Relaxed structures from a DFT study of these cases:
- a 2-atom Bi cluster on bare rutile TiO2(110)
- a single Bi adatom on bare rutile TiO2(110)
- a 3-atom Bi cluster on bare rutile TiO2(110)
- a 4-atom Bi cluster on bare rutile TiO2(110)
- a 5-atom Bi cluster on bare rutile TiO2(110)
- a 6-atom Bi cluster on bare rutile TiO2(110)

They can include metastable forms and reference structures, such as a clean host or a free molecule. Learned potentials proposed many of the starting structures, and made any amorphous part.

A slab (Bi2H12O78Ti36), relaxed in r2SCAN+rVV10 with the first 54 atoms held:
128
Lattice="10.9719 0 0 3.3121 10.4601 0 0 0 28.6" pbc="T T F"
H 0.693 0.504 2
H 3.074 2.247 2
H 5.455 3.991 2
H 7.836 5.734 2
H 10.216 7.477 2
H 12.597 9.221 2
H 6.2 1.511 2.433
O 2.484 1.582 2.391
O 4.865 3.325 2.391
H 8.581 3.255 2.433
H 10.962 4.998 2.433
O 7.245 5.068 2.391
H 2.371 6.741 2.433
O 9.626 6.812 2.391
H 4.751 8.485 2.433
O 12.007 8.555 2.391
H 7.132 10.228 2.433
O 3.415 10.298 2.391
O 6.676 0.872 3.001
O 9.057 2.615 3.001
O 11.438 4.358 3.001
O 2.846 6.102 3.001
O 5.227 7.845 3.001
O 7.608 9.588 3.001
Ti 0 0 4.27
Ti 5.486 0 4.27
O 9.032 0.152 4.27
O 4.321 1.591 4.27
Ti 2.381 1.743 4.27
Ti 7.867 1.743 4.27
O 11.413 1.895 4.27
O 6.701 3.335 4.27
Ti 4.761 3.487 4.27
Ti 10.247 3.487 4.27
O 2.821 3.639 4.27
O 9.082 5.078 4.27
Ti 1.656 5.23 4.27
Ti 7.142 5.23 4.27
O 5.202 5.382 4.27
O 11.463 6.822 4.27
Ti 4.037 6.973 4.27
Ti 9.523 6.973 4.27
O 7.583 7.125 4.27
O 2.871 8.565 4.27
Ti 6.417 8.717 4.27
Ti 11.903 8.717 4.27
O 9.964 8.869 4.27
O 5.252 10.308 4.27
O 6.676 0.872 5.538
O 9.057 2.615 5.538
O 11.438 4.358 5.538
O 2.846 6.102 5.538
O 5.227 7.845 5.538
O 7.608 9.588 5.538
O 2.399 1.726 6.306
O 4.785 3.474 6.304
O 7.164 5.217 6.306
O 9.544 6.959 6.304
O 11.93 8.706 6.306
O 3.336 10.445 6.309
Ti 1.255 0.79 7.476
Ti 3.638 2.535 7.457
Ti 6.024 4.277 7.465
Ti 8.404 6.025 7.465
Ti 10.787 7.769 7.457
Ti 13.171 9.513 7.477
O 8.646 0.69 7.561
O 4.744 1.023 7.561
O 11.026 2.433 7.562
O 7.124 2.768 7.562
O 2.435 4.175 7.555
O 9.505 4.511 7.563
O 4.816 5.919 7.556
O 11.886 6.254 7.561
O 7.198 7.662 7.555
O 3.295 7.996 7.568
O 9.578 9.406 7.553
O 5.677 9.74 7.569
Ti 6.732 0.804 7.685
Ti 9.114 2.549 7.685
Ti 11.493 4.295 7.686
Ti 2.904 6.034 7.684
Ti 5.285 7.777 7.685
Ti 7.663 9.524 7.685
O 2.404 1.741 8.835
O 4.778 3.48 8.84
O 7.158 5.223 8.842
O 9.54 6.966 8.84
O 11.914 8.706 8.835
O 3.331 10.452 8.85
O 6.694 0.849 9.529
O 9.079 2.592 9.529
O 11.462 4.337 9.528
O 2.868 6.075 9.528
O 5.25 7.821 9.527
O 7.633 9.567 9.528
Ti 2.405 1.736 10.628
Ti 4.785 3.476 10.634
Ti 7.163 5.221 10.636
Ti 9.544 6.962 10.634
Ti 11.922 8.704 10.628
Ti 3.332 10.453 10.67
O 9.071 0.096 10.94
O 11.474 1.856 10.938
O 2.859 8.581 10.927
O 5.26 10.339 10.927
O 4.32 1.622 10.951
Ti 7.899 1.742 11.01
O 6.698 3.365 10.963
Ti 10.282 3.488 11.011
O 2.879 3.589 10.963
O 9.075 5.106 10.964
Ti 1.692 5.228 11.016
O 5.259 5.33 10.975
O 11.454 6.846 10.954
Ti 4.072 6.969 11.009
O 7.636 7.071 10.977
Ti 6.455 8.714 11.009
O 10.014 8.813 10.966
Ti 8.833 10.457 11.016
O 6.704 0.863 12.078
O 9.09 2.597 12.077
O 11.463 4.349 12.079
O 2.872 6.098 12.079
O 5.243 7.85 12.076
O 7.63 9.581 12.078
Bi 3.404 10.333 13.947
Bi 4 9.34 16.323

A slab (Bi2H12O78Ti36), relaxed in r2SCAN+rVV10 with the first 54 atoms held:
128
Lattice="10.9719 0 0 3.3121 10.4601 0 0 0 28.6" pbc="T T F"
H 0.693 0.504 2
H 3.074 2.247 2
H 5.455 3.991 2
H 7.836 5.734 2
H 10.216 7.477 2
H 12.597 9.221 2
H 6.2 1.511 2.433
O 2.484 1.582 2.391
O 4.865 3.325 2.391
H 8.581 3.255 2.433
H 10.962 4.998 2.433
O 7.245 5.068 2.391
H 2.371 6.741 2.433
O 9.626 6.812 2.391
H 4.751 8.485 2.433
O 12.007 8.555 2.391
H 7.132 10.228 2.433
O 3.415 10.298 2.391
O 6.676 0.872 3.001
O 9.057 2.615 3.001
O 11.438 4.358 3.001
O 2.846 6.102 3.001
O 5.227 7.845 3.001
O 7.608 9.588 3.001
Ti 0 0 4.27
Ti 5.486 0 4.27
O 9.032 0.152 4.27
O 4.321 1.591 4.27
Ti 2.381 1.743 4.27
Ti 7.867 1.743 4.27
O 11.413 1.895 4.27
O 6.701 3.335 4.27
Ti 4.761 3.487 4.27
Ti 10.247 3.487 4.27
O 2.821 3.639 4.27
O 9.082 5.078 4.27
Ti 1.656 5.23 4.27
Ti 7.142 5.23 4.27
O 5.202 5.382 4.27
O 11.463 6.822 4.27
Ti 4.037 6.973 4.27
Ti 9.523 6.973 4.27
O 7.583 7.125 4.27
O 2.871 8.565 4.27
Ti 6.417 8.717 4.27
Ti 11.903 8.717 4.27
O 9.964 8.869 4.27
O 5.252 10.308 4.27
O 6.676 0.872 5.538
O 9.057 2.615 5.538
O 11.438 4.358 5.538
O 2.846 6.102 5.538
O 5.227 7.845 5.538
O 7.608 9.588 5.538
O 2.39 1.721 6.301
O 4.779 3.477 6.297
O 7.158 5.223 6.305
O 9.542 6.965 6.297
O 11.938 8.713 6.301
O 3.336 10.445 6.305
Ti 3.584 2.549 7.424
Ti 10.788 7.825 7.424
Ti 1.183 0.793 7.547
O 7.117 2.775 7.546
O 2.423 4.18 7.544
Ti 5.988 4.31 7.463
O 9.501 4.521 7.546
Ti 8.385 6.064 7.463
O 9.578 9.419 7.544
Ti 13.185 9.583 7.545
O 8.634 0.701 7.551
Ti 6.707 0.828 7.634
O 4.745 1.027 7.553
O 11.019 2.448 7.551
Ti 11.481 4.322 7.633
O 4.81 5.922 7.551
O 11.883 6.254 7.552
O 7.196 7.67 7.552
O 3.294 7.988 7.57
O 5.685 9.739 7.571
Ti 9.087 2.585 7.668
Ti 2.882 6.073 7.678
Ti 5.264 7.806 7.676
Ti 7.635 9.553 7.678
O 2.41 1.746 8.833
O 4.774 3.482 8.837
O 7.156 5.224 8.84
O 9.537 6.969 8.837
O 11.906 8.699 8.833
O 3.334 10.445 8.839
O 6.697 0.874 9.523
O 9.057 2.626 9.518
O 11.44 4.347 9.523
O 2.858 6.067 9.534
O 5.257 7.815 9.531
O 7.647 9.573 9.535
Ti 2.403 1.725 10.622
Ti 4.768 3.482 10.622
Ti 7.154 5.226 10.63
Ti 9.538 6.974 10.623
Ti 11.926 8.7 10.623
Ti 10.971 0.015 10.918
O 9.043 0.101 10.912
Ti 7.822 1.712 10.916
O 11.47 1.879 10.912
Ti 10.305 3.53 10.915
O 2.837 8.564 10.92
O 5.275 10.349 10.919
O 4.319 1.626 10.957
O 6.696 3.368 10.961
O 2.872 3.596 10.964
O 9.064 5.102 10.961
Ti 1.693 5.231 11.011
O 5.25 5.335 10.971
O 11.442 6.842 10.956
Ti 4.057 6.967 10.998
O 7.626 7.074 10.971
Ti 6.431 8.704 10.997
O 10.001 8.817 10.963
Ti 8.799 10.435 11.012
O 6.709 0.875 12.062
O 9.104 2.563 12.085
O 11.437 4.337 12.062
O 2.861 6.099 12.081
O 5.226 7.859 12.074
O 7.618 9.583 12.081
Bi 3.478 10.246 13.857
Bi 9.515 2.002 14.189

A slab (Bi2H12O78Ti36), relaxed in r2SCAN+rVV10 with the first 54 atoms held:
128
Lattice="10.9719 0 0 3.3121 10.4601 0 0 0 28.6" pbc="T T F"
H 0.693 0.504 2
H 3.074 2.247 2
H 5.455 3.991 2
H 7.836 5.734 2
H 10.216 7.477 2
H 12.597 9.221 2
H 6.2 1.511 2.433
O 2.484 1.582 2.391
O 4.865 3.325 2.391
H 8.581 3.255 2.433
H 10.962 4.998 2.433
O 7.245 5.068 2.391
H 2.371 6.741 2.433
O 9.626 6.812 2.391
H 4.751 8.485 2.433
O 12.007 8.555 2.391
H 7.132 10.228 2.433
O 3.415 10.298 2.391
O 6.676 0.872 3.001
O 9.057 2.615 3.001
O 11.438 4.358 3.001
O 2.846 6.102 3.001
O 5.227 7.845 3.001
O 7.608 9.588 3.001
Ti 0 0 4.27
Ti 5.486 0 4.27
O 9.032 0.152 4.27
O 4.321 1.591 4.27
Ti 2.381 1.743 4.27
Ti 7.867 1.743 4.27
O 11.413 1.895 4.27
O 6.701 3.335 4.27
Ti 4.761 3.487 4.27
Ti 10.247 3.487 4.27
O 2.821 3.639 4.27
O 9.082 5.078 4.27
Ti 1.656 5.23 4.27
Ti 7.142 5.23 4.27
O 5.202 5.382 4.27
O 11.463 6.822 4.27
Ti 4.037 6.973 4.27
Ti 9.523 6.973 4.27
O 7.583 7.125 4.27
O 2.871 8.565 4.27
Ti 6.417 8.717 4.27
Ti 11.903 8.717 4.27
O 9.964 8.869 4.27
O 5.252 10.308 4.27
O 6.676 0.872 5.538
O 9.057 2.615 5.538
O 11.438 4.358 5.538
O 2.846 6.102 5.538
O 5.227 7.845 5.538
O 7.608 9.588 5.538
O 2.398 1.727 6.307
O 4.784 3.474 6.305
O 7.163 5.217 6.308
O 9.543 6.959 6.305
O 11.929 8.706 6.307
O 3.334 10.445 6.309
Ti 1.226 0.821 7.484
Ti 3.608 2.568 7.455
O 2.434 4.178 7.549
Ti 5.993 4.316 7.468
O 4.814 5.921 7.55
Ti 8.377 6.06 7.468
Ti 10.762 7.808 7.455
Ti 13.145 9.554 7.484
O 8.644 0.692 7.554
O 4.741 1.028 7.561
O 11.025 2.436 7.56
O 7.121 2.772 7.563
O 9.502 4.516 7.568
O 11.883 6.258 7.561
O 7.196 7.665 7.553
O 3.292 8.001 7.568
O 9.576 9.409 7.552
O 5.673 9.744 7.567
Ti 6.709 0.836 7.686
Ti 9.091 2.578 7.688
Ti 11.473 4.321 7.686
Ti 2.88 6.064 7.684
Ti 5.262 7.806 7.685
Ti 7.644 9.55 7.684
O 2.4 1.742 8.838
O 4.777 3.481 8.844
O 7.157 5.223 8.847
O 9.536 6.966 8.845
O 11.912 8.706 8.838
O 3.328 10.452 8.852
O 6.696 0.853 9.531
O 9.075 2.602 9.53
O 11.459 4.343 9.531
O 2.871 6.076 9.529
O 5.258 7.815 9.528
O 7.638 9.562 9.529
Ti 2.404 1.727 10.631
Ti 4.777 3.474 10.637
Ti 7.16 5.217 10.641
Ti 9.541 6.962 10.637
Ti 11.922 8.698 10.631
Ti 3.324 10.454 10.681
O 9.068 0.092 10.944
O 11.47 1.85 10.946
O 2.852 8.576 10.924
O 5.256 10.337 10.928
O 4.315 1.619 10.959
Ti 7.876 1.733 11.012
O 6.692 3.362 10.969
Ti 10.262 3.477 11.013
O 2.875 3.586 10.969
O 9.069 5.101 10.965
Ti 1.674 5.212 11.015
O 5.253 5.328 10.978
O 11.449 6.842 10.957
Ti 4.055 6.952 11.008
O 7.628 7.068 10.974
Ti 6.438 8.699 11.008
O 10.007 8.809 10.968
Ti 8.816 10.442 11.016
O 6.694 0.857 12.08
O 9.084 2.586 12.079
O 11.455 4.342 12.08
O 2.861 6.094 12.078
O 5.226 7.855 12.078
O 7.619 9.578 12.079
Bi 3.41 10.284 13.919
Bi 3.511 9.7 16.494

A slab (Bi2H12O78Ti36), relaxed in PBEsol with the first 54 atoms held:
128
Lattice="10.9719 0 0 3.3121 10.4601 0 0 0 28.6" pbc="T T F"
H 0.693 0.504 2
H 3.074 2.247 2
H 5.455 3.991 2
H 7.836 5.734 2
H 10.216 7.477 2
H 12.597 9.221 2
H 6.2 1.511 2.433
O 2.484 1.582 2.391
O 4.865 3.325 2.391
H 8.581 3.255 2.433
H 10.962 4.998 2.433
O 7.245 5.068 2.391
H 2.371 6.741 2.433
O 9.626 6.812 2.391
H 4.751 8.485 2.433
O 12.007 8.555 2.391
H 7.132 10.228 2.433
O 3.415 10.298 2.391
O 6.676 0.872 3.001
O 9.057 2.615 3.001
O 11.438 4.358 3.001
O 2.846 6.102 3.001
O 5.227 7.845 3.001
O 7.608 9.588 3.001
Ti 0 0 4.27
Ti 5.486 0 4.27
O 9.032 0.152 4.27
O 4.321 1.591 4.27
Ti 2.381 1.743 4.27
Ti 7.867 1.743 4.27
O 11.413 1.895 4.27
O 6.701 3.335 4.27
Ti 4.761 3.487 4.27
Ti 10.247 3.487 4.27
O 2.821 3.639 4.27
O 9.082 5.078 4.27
Ti 1.656 5.23 4.27
Ti 7.142 5.23 4.27
O 5.202 5.382 4.27
O 11.463 6.822 4.27
Ti 4.037 6.973 4.27
Ti 9.523 6.973 4.27
O 7.583 7.125 4.27
O 2.871 8.565 4.27
Ti 6.417 8.717 4.27
Ti 11.903 8.717 4.27
O 9.964 8.869 4.27
O 5.252 10.308 4.27
O 6.676 0.872 5.538
O 9.057 2.615 5.538
O 11.438 4.358 5.538
O 2.846 6.102 5.538
O 5.227 7.845 5.538
O 7.608 9.588 5.538
O 2.39 1.719 6.305
O 4.779 3.477 6.301
O 7.16 5.223 6.309
O 9.544 6.966 6.301
O 11.941 8.713 6.305
O 3.338 10.444 6.306
Ti 3.599 2.529 7.425
Ti 10.806 7.807 7.425
Ti 1.198 0.773 7.548
O 7.119 2.773 7.546
O 2.424 4.182 7.545
Ti 6.004 4.291 7.464
O 9.502 4.519 7.546
Ti 8.401 6.045 7.464
O 9.578 9.42 7.545
Ti 13.204 9.565 7.547
O 8.634 0.702 7.551
Ti 6.72 0.813 7.636
O 4.748 1.025 7.553
O 11.019 2.449 7.551
Ti 11.493 4.306 7.635
O 4.809 5.925 7.552
O 11.885 6.252 7.553
O 7.195 7.671 7.553
O 3.296 7.986 7.57
O 5.688 9.737 7.57
Ti 9.099 2.569 7.673
Ti 2.894 6.059 7.679
Ti 5.276 7.791 7.677
Ti 7.647 9.538 7.679
O 2.41 1.744 8.837
O 4.775 3.483 8.838
O 7.157 5.225 8.841
O 9.537 6.97 8.838
O 11.909 8.7 8.837
O 3.337 10.442 8.842
O 6.703 0.872 9.524
O 9.059 2.623 9.519
O 11.44 4.341 9.523
O 2.859 6.067 9.535
O 5.257 7.815 9.533
O 7.647 9.573 9.535
Ti 2.405 1.726 10.626
Ti 4.769 3.483 10.622
Ti 7.156 5.226 10.63
Ti 9.538 6.975 10.623
Ti 11.926 8.699 10.626
Ti 10.971 0.017 10.914
O 9.046 0.1 10.923
Ti 7.821 1.714 10.919
O 11.472 1.877 10.923
Ti 10.306 3.534 10.919
O 2.838 8.567 10.932
O 5.274 10.35 10.933
O 4.322 1.627 10.961
O 6.697 3.369 10.966
O 2.874 3.596 10.97
O 9.064 5.103 10.966
Ti 1.696 5.233 11.007
O 5.252 5.334 10.978
O 11.442 6.842 10.962
Ti 4.061 6.968 10.997
O 7.628 7.074 10.978
Ti 6.434 8.704 10.996
O 10.002 8.816 10.97
Ti 8.801 10.436 11.007
O 6.707 0.873 12.061
O 9.106 2.562 12.086
O 11.441 4.34 12.061
O 2.864 6.098 12.077
O 5.228 7.86 12.074
O 7.621 9.582 12.077
Bi 3.498 10.221 13.848
Bi 9.546 1.962 14.179

A slab (Bi2H12O78Ti36), relaxed in rev-vdW-DF2 with the first 54 atoms held:
128
Lattice="10.9719 0 0 3.3121 10.4601 0 0 0 28.6" pbc="T T F"
H 0.693 0.504 2
H 3.074 2.247 2
H 5.455 3.991 2
H 7.836 5.734 2
H 10.216 7.477 2
H 12.597 9.221 2
H 6.2 1.511 2.433
O 2.484 1.582 2.391
O 4.865 3.325 2.391
H 8.581 3.255 2.433
H 10.962 4.998 2.433
O 7.245 5.068 2.391
H 2.371 6.741 2.433
O 9.626 6.812 2.391
H 4.751 8.485 2.433
O 12.007 8.555 2.391
H 7.132 10.228 2.433
O 3.415 10.298 2.391
O 6.676 0.872 3.001
O 9.057 2.615 3.001
O 11.438 4.358 3.001
O 2.846 6.102 3.001
O 5.227 7.845 3.001
O 7.608 9.588 3.001
Ti 0 0 4.27
Ti 5.486 0 4.27
O 9.032 0.152 4.27
O 4.321 1.591 4.27
Ti 2.381 1.743 4.27
Ti 7.867 1.743 4.27
O 11.413 1.895 4.27
O 6.701 3.335 4.27
Ti 4.761 3.487 4.27
Ti 10.247 3.487 4.27
O 2.821 3.639 4.27
O 9.082 5.078 4.27
Ti 1.656 5.23 4.27
Ti 7.142 5.23 4.27
O 5.202 5.382 4.27
O 11.463 6.822 4.27
Ti 4.037 6.973 4.27
Ti 9.523 6.973 4.27
O 7.583 7.125 4.27
O 2.871 8.565 4.27
Ti 6.417 8.717 4.27
Ti 11.903 8.717 4.27
O 9.964 8.869 4.27
O 5.252 10.308 4.27
O 6.676 0.872 5.538
O 9.057 2.615 5.538
O 11.438 4.358 5.538
O 2.846 6.102 5.538
O 5.227 7.845 5.538
O 7.608 9.588 5.538
O 2.389 1.72 6.32
O 4.779 3.478 6.316
O 7.158 5.224 6.324
O 9.542 6.966 6.316
O 11.94 8.714 6.32
O 3.335 10.447 6.322
Ti 3.568 2.569 7.446
Ti 10.775 7.848 7.447
Ti 5.973 4.331 7.487
Ti 8.371 6.085 7.487
O 8.634 0.701 7.575
Ti 1.167 0.814 7.573
O 4.745 1.028 7.581
O 11.02 2.449 7.575
O 7.117 2.775 7.572
O 2.424 4.18 7.569
O 9.501 4.521 7.572
O 4.81 5.923 7.578
O 11.883 6.255 7.58
O 7.196 7.67 7.578
O 3.294 7.988 7.597
O 9.579 9.419 7.569
Ti 13.173 9.606 7.572
O 5.686 9.739 7.597
Ti 6.697 0.845 7.668
Ti 9.076 2.6 7.702
Ti 11.469 4.338 7.667
Ti 2.87 6.088 7.715
Ti 5.253 7.822 7.712
Ti 7.625 9.569 7.715
O 2.41 1.745 8.875
O 4.774 3.483 8.877
O 7.157 5.225 8.88
O 9.537 6.97 8.877
O 11.907 8.7 8.874
O 3.332 10.448 8.881
O 6.698 0.874 9.567
O 9.057 2.626 9.558
O 11.439 4.347 9.566
O 2.857 6.07 9.58
O 5.255 7.818 9.576
O 7.646 9.576 9.58
Ti 2.405 1.725 10.669
Ti 4.769 3.482 10.669
Ti 7.155 5.226 10.677
Ti 9.538 6.974 10.669
Ti 11.927 8.699 10.669
Ti 10.971 0.015 10.967
O 9.042 0.103 10.975
O 4.322 1.625 11.014
Ti 7.823 1.714 10.973
O 11.469 1.88 10.975
O 6.697 3.368 11.019
Ti 10.304 3.531 10.972
O 2.87 3.598 11.022
O 9.064 5.102 11.019
O 5.248 5.337 11.029
O 11.443 6.84 11.015
O 7.625 7.077 11.029
O 2.84 8.564 10.982
O 10 8.819 11.022
O 5.275 10.347 10.982
Ti 1.694 5.231 11.07
Ti 4.059 6.966 11.057
Ti 6.433 8.704 11.056
Ti 8.801 10.435 11.07
O 6.71 0.875 12.131
O 11.437 4.337 12.131
O 5.226 7.861 12.145
O 9.103 2.565 12.15
O 2.862 6.1 12.152
O 7.618 9.583 12.151
Bi 3.485 10.238 13.932
Bi 9.518 1.999 14.278

A slab (Bi2H12O78Ti36), relaxed in PBEsol with the first 54 atoms held:
128
Lattice="10.9719 0 0 3.3121 10.4601 0 0 0 28.6" pbc="T T F"
H 0.693 0.504 2
H 3.074 2.247 2
H 5.455 3.991 2
H 7.836 5.734 2
H 10.216 7.477 2
H 12.597 9.221 2
H 6.2 1.511 2.433
O 2.484 1.582 2.391
O 4.865 3.325 2.391
H 8.581 3.255 2.433
H 10.962 4.998 2.433
O 7.245 5.068 2.391
H 2.371 6.741 2.433
O 9.626 6.812 2.391
H 4.751 8.485 2.433
O 12.007 8.555 2.391
H 7.132 10.228 2.433
O 3.415 10.298 2.391
O 6.676 0.872 3.001
O 9.057 2.615 3.001
O 11.438 4.358 3.001
O 2.846 6.102 3.001
O 5.227 7.845 3.001
O 7.608 9.588 3.001
Ti 0 0 4.27
Ti 5.486 0 4.27
O 9.032 0.152 4.27
O 4.321 1.591 4.27
Ti 2.381 1.743 4.27
Ti 7.867 1.743 4.27
O 11.413 1.895 4.27
O 6.701 3.335 4.27
Ti 4.761 3.487 4.27
Ti 10.247 3.487 4.27
O 2.821 3.639 4.27
O 9.082 5.078 4.27
Ti 1.656 5.23 4.27
Ti 7.142 5.23 4.27
O 5.202 5.382 4.27
O 11.463 6.822 4.27
Ti 4.037 6.973 4.27
Ti 9.523 6.973 4.27
O 7.583 7.125 4.27
O 2.871 8.565 4.27
Ti 6.417 8.717 4.27
Ti 11.903 8.717 4.27
O 9.964 8.869 4.27
O 5.252 10.308 4.27
O 6.676 0.872 5.538
O 9.057 2.615 5.538
O 11.438 4.358 5.538
O 2.846 6.102 5.538
O 5.227 7.845 5.538
O 7.608 9.588 5.538
O 2.398 1.725 6.312
O 4.785 3.474 6.309
O 7.164 5.216 6.312
O 9.544 6.959 6.309
O 11.932 8.707 6.312
O 3.335 10.446 6.315
Ti 1.242 0.801 7.487
Ti 3.625 2.548 7.458
Ti 6.01 4.295 7.47
Ti 8.394 6.039 7.47
Ti 10.78 7.787 7.458
Ti 13.163 9.533 7.487
O 8.643 0.694 7.556
O 4.743 1.026 7.561
O 11.024 2.438 7.557
O 7.123 2.77 7.563
O 2.433 4.18 7.551
O 9.504 4.513 7.563
O 4.814 5.922 7.551
O 11.885 6.256 7.561
O 7.196 7.666 7.552
O 3.295 7.999 7.567
O 9.576 9.41 7.551
O 5.675 9.742 7.567
Ti 6.722 0.82 7.687
Ti 9.104 2.562 7.689
Ti 11.485 4.304 7.687
Ti 2.892 6.048 7.685
Ti 5.275 7.789 7.687
Ti 7.657 9.533 7.685
O 2.401 1.741 8.841
O 4.777 3.479 8.846
O 7.158 5.223 8.848
O 9.538 6.966 8.846
O 11.913 8.706 8.842
O 3.329 10.452 8.86
O 6.698 0.852 9.53
O 9.077 2.599 9.531
O 11.461 4.34 9.53
O 2.872 6.076 9.529
O 5.258 7.814 9.529
O 7.636 9.563 9.529
Ti 2.405 1.729 10.634
Ti 4.778 3.475 10.638
Ti 7.161 5.218 10.642
Ti 9.541 6.963 10.638
Ti 11.921 8.699 10.634
Ti 3.325 10.455 10.691
O 2.851 8.575 10.939
O 5.26 10.34 10.94
O 9.069 0.09 10.961
O 4.316 1.621 10.965
Ti 7.879 1.735 11.011
O 11.473 1.85 10.961
O 6.693 3.362 10.972
Ti 10.263 3.479 11.011
O 2.877 3.587 10.975
O 9.069 5.103 10.971
Ti 1.675 5.214 11.012
O 5.255 5.328 10.982
O 11.448 6.843 10.964
Ti 4.056 6.954 11.007
O 7.63 7.067 10.981
Ti 6.44 8.7 11.006
O 10.008 8.809 10.975
Ti 8.818 10.444 11.012
O 6.695 0.858 12.075
O 9.086 2.587 12.077
O 11.456 4.344 12.075
O 2.864 6.092 12.074
O 5.225 7.859 12.076
O 7.622 9.577 12.073
Bi 3.446 10.227 13.902
Bi 3.506 9.694 16.463

A slab (Bi2H12O78Ti36), relaxed in rev-vdW-DF2 with the first 54 atoms held:
128
Lattice="10.9719 0 0 3.3121 10.4601 0 0 0 28.6" pbc="T T F"
H 0.693 0.504 2
H 3.074 2.247 2
H 5.455 3.991 2
H 7.836 5.734 2
H 10.216 7.477 2
H 12.597 9.221 2
H 6.2 1.511 2.433
O 2.484 1.582 2.391
O 4.865 3.325 2.391
H 8.581 3.255 2.433
H 10.962 4.998 2.433
O 7.245 5.068 2.391
H 2.371 6.741 2.433
O 9.626 6.812 2.391
H 4.751 8.485 2.433
O 12.007 8.555 2.391
H 7.132 10.228 2.433
O 3.415 10.298 2.391
O 6.676 0.872 3.001
O 9.057 2.615 3.001
O 11.438 4.358 3.001
O 2.846 6.102 3.001
O 5.227 7.845 3.001
O 7.608 9.588 3.001
Ti 0 0 4.27
Ti 5.486 0 4.27
O 9.032 0.152 4.27
O 4.321 1.591 4.27
Ti 2.381 1.743 4.27
Ti 7.867 1.743 4.27
O 11.413 1.895 4.27
O 6.701 3.335 4.27
Ti 4.761 3.487 4.27
Ti 10.247 3.487 4.27
O 2.821 3.639 4.27
O 9.082 5.078 4.27
Ti 1.656 5.23 4.27
Ti 7.142 5.23 4.27
O 5.202 5.382 4.27
O 11.463 6.822 4.27
Ti 4.037 6.973 4.27
Ti 9.523 6.973 4.27
O 7.583 7.125 4.27
O 2.871 8.565 4.27
Ti 6.417 8.717 4.27
Ti 11.903 8.717 4.27
O 9.964 8.869 4.27
O 5.252 10.308 4.27
O 6.676 0.872 5.538
O 9.057 2.615 5.538
O 11.438 4.358 5.538
O 2.846 6.102 5.538
O 5.227 7.845 5.538
O 7.608 9.588 5.538
O 2.397 1.728 6.326
O 4.784 3.475 6.324
O 7.162 5.218 6.327
O 9.543 6.96 6.324
O 11.928 8.707 6.326
O 3.334 10.446 6.328
Ti 1.212 0.843 7.508
Ti 3.594 2.59 7.479
Ti 5.978 4.337 7.492
Ti 8.363 6.081 7.492
Ti 10.748 7.829 7.479
Ti 13.131 9.575 7.508
O 8.643 0.694 7.58
O 4.74 1.029 7.589
O 11.024 2.438 7.586
O 7.12 2.773 7.591
O 2.433 4.18 7.575
O 9.501 4.517 7.595
O 4.814 5.922 7.576
O 11.883 6.259 7.589
O 7.196 7.666 7.579
O 3.291 8.002 7.595
O 9.575 9.41 7.578
O 5.672 9.745 7.595
Ti 6.697 0.853 7.724
Ti 9.079 2.595 7.726
Ti 11.461 4.337 7.724
Ti 2.868 6.081 7.722
Ti 5.25 7.822 7.723
Ti 7.633 9.566 7.722
O 2.399 1.744 8.877
O 4.776 3.482 8.884
O 7.156 5.225 8.886
O 9.535 6.967 8.884
O 11.911 8.707 8.878
O 3.327 10.453 8.892
O 6.695 0.854 9.576
O 9.074 2.604 9.576
O 11.459 4.344 9.577
O 2.87 6.078 9.575
O 5.257 7.817 9.574
O 7.638 9.563 9.575
Ti 2.404 1.727 10.677
Ti 4.777 3.474 10.683
Ti 7.16 5.217 10.687
Ti 9.542 6.962 10.683
Ti 11.922 8.698 10.677
Ti 3.324 10.454 10.728
O 9.066 0.095 11.001
O 4.316 1.618 11.016
O 11.468 1.853 11.004
O 6.694 3.361 11.027
O 2.873 3.588 11.027
O 9.071 5.1 11.023
O 5.252 5.33 11.036
O 11.45 6.841 11.015
O 7.627 7.071 11.031
O 2.854 8.574 10.982
O 10.006 8.812 11.025
O 5.258 10.336 10.986
Ti 7.877 1.734 11.074
Ti 10.263 3.477 11.075
Ti 1.675 5.212 11.077
Ti 4.056 6.952 11.07
Ti 6.439 8.699 11.069
Ti 8.817 10.443 11.077
O 6.695 0.858 12.152
O 9.085 2.587 12.152
O 11.455 4.343 12.152
O 2.862 6.094 12.151
O 5.227 7.855 12.15
O 7.619 9.578 12.151
Bi 3.41 10.285 13.991
Bi 3.512 9.7 16.566
